Si on Al's site near the interface of amorphous Al2O3 on amorphous SiO2, 1.0 Å into the amorphous Al2O3 from interface 2, at a site bonded to 4 O by HISS (remark: one site in one model; shallow levels aren't counted) → stable charge with the Fermi level at the VBM of amorphous Al2O3 1 e, stable charge with the Fermi level at the CBM of amorphous Al2O3 -1 e